{"compound": "H_i near the SiO2/Si-strained Si0.75Ge0.25(110) interface", "system": "0.1 Å into the Si0.75Ge0.25 from interface 2, bonded to 2 Si at charge +1, bonded to 1 Si at charge -1", "method": "HSE06", "remark": "one site in one model; shallow levels aren't counted; its depth differs with its charge", "q(E_F = E_VBM), Si0.75Ge0.25 [e]": 1, "q(E_F = E_CBM), Si0.75Ge0.25 [e]": -1}
{"compound": "gaseous VO2", "system": "name: vanadium dioxide", "method": "ωB97M-V//ωB97X-D3(BJ)", "remark": "not checked against measurements", "EA_adiab [eV]": 1.93}
{"compound": "Sc/H co-substituted polar orthorhombic HfO2, Sc at 3.12% of the cation sublattice and H at 1.56% of the anion sublattice", "system": "stress-free, one quasi-random Hf31ScO63H cell", "method": "r2SCAN+rVV10", "mean net Bader charge of Sc [e]": 2.11, "mean net Bader charge of Hf [e]": 2.73, "mean net Bader charge of O [e]": -1.37, "mean net Bader charge of H [e]": -0.66}
{"compound": "β-trisilicon tetranitride", "system": "P-H pair (P_Si–H_i), net spin 1 μB at charge +1 and 0 μB at charge 0", "method": "r2SCAN", "remark": "it has rearranged away from the named sites; one charge is never the lowest (negative U); this method missed its lab check", "trap level E_t − E_v (1+/0) [eV]": 0.69, "trap depth E_c − E_t (1+/0) [eV]": 4.30}
{"compound": "B + P system (two neutral atoms in free space)", "system": "lowest electronic state found, head-on collision, by centre-of-mass energy", "method": "scalar-relativistic Hartree-Fock", "remark": "not checked against measurements", "r_min at 1 eV [Å]": 1.399, "r_min at 3 eV [Å]": 1.328, "r_min at 10 eV [Å]": 1.166, "r_min at 30 eV [Å]": 0.951, "r_min at 100 eV [Å]": 0.663, "r_min at 300 eV [Å]": 0.4542}
{"compound": "amorphous Al2O3 surface with an OH density of 7.2 nm⁻²", "system": "reaction O-H* + MoCl5 → O-MoCl4* + HCl at a full inhibitor layer of butylphosphonic acid (bound by BuPO3H2 + OH* → PC4H10O3* + H2O; 5.4 per nm²), less one molecule per cell,, 1.11 nm² cell", "method": "HSE06-D3(BJ)//r2SCAN+rVV10", "remark": "not checked against measurements; from a constrained structure, not a true saddle; one patch of a glass that a learned potential made; the reference layer relaxed to a lower form; the slab has a lower form; the true top may be higher", "energy of the transition state with respect to the separated reactants [eV]": 1.28, "activation energy from the adsorbed state [eV]": 2.85, "ΔE_TS, inhibited minus uninhibited surface, each at its best site [eV]": 2.72}
{"compound": "gas-phase dissociative electron attachment e⁻ + PhNHMe → C7H8N (SMILES C[N]c1ccccc1) + H⁻", "system": "parent molecule: N-methylaniline", "method": "r2SCAN-D4//ωB97X-D3(BJ)", "remark": "not checked against measurements", "0 K thermochemical threshold energy [eV]": 2.88}
{"compound": "thermal ALD of Ir on Ir(111) from Ir(CH2CHCHCH2)Cp, then O2", "system": "doses: 10 Pa for 2 s then 100 Pa for 10 s, with 5 s purges", "method": "a mean-field microkinetic model on rev-vdW-DF2 (worse than guessing on published processes)", "remark": "this model missed its lab check; the model has no sink for the precursor's carbon, so any that stays limits growth; self-limited growth", "net Ir gain per ALD cycle at a substrate temperature of 300 °C [atoms/nm²]": 2.0}
{"compound": "amorphous In-Ga-Zn oxide (In:Ga:Zn = 1:1:4)", "system": "O atom (bonded to 3 In and 1 Zn; 3.16 Å from the defect) at an O vacancy holding one H (charge -1; as H on metal; the missing O was bonded to 4 Zn; nearest metals Zn at 1.5 Å, Zn at 1.7 Å, In at 2.1 Å, Zn at 2.7 Å and Zn at 3.3 Å)", "method": "r2SCAN", "remark": "such values missed their lab check; a learned potential made the glass; it may ionize in a larger cell; metals trap two of the electrons, and in HSE06 such forms are almost never as stable as charge +1", "¹⁷O QCC (C_Q) [MHz]": 2.45, "EFG asymmetry parameter η": 0.53}
{"compound": "gas-phase reaction RhH(PF3)4 → RhH(PF3)3 + PF3", "method": "a collision-limit estimate on ωB97M-V//PBE0-D3(BJ) with Lindemann falloff", "remark": "not checked against measurements", "log10 of the upper limit to the rate constant in s⁻¹ at 300 °C in 100 Pa of N2": 6.6}
{"compound": "*AlF → *Al + *F on the mixed Al/Co-terminated CoAl(110) surface", "method": "harmonic transition-state theory on optB88-vdW//rev-vdW-DF2", "remark": "the same calculation in rev-vdW-DF2 missed its lab check on barriers", "log10 of the forward rate coefficient in s⁻¹ at 200 °C": -2.6, "log10 of the forward rate coefficient in s⁻¹ at 300 °C": 0.0, "log10 of the forward rate coefficient in s⁻¹ at 400 °C": 1.8, "log10(k_rev/s⁻¹) at 300 °C, per site at unit coverages": 12.0, "log10 of the probability of reaction per surface impingement from the gas at 300 °C": 0.0}
{"compound": "added K atom in a-In2O3", "system": "Fermi level at mid-gap", "method": "PBEsol on r2SCAN geometries", "remark": "not checked against measurements; a learned potential made the glass", "thermodynamically stable charge state [e]": 1}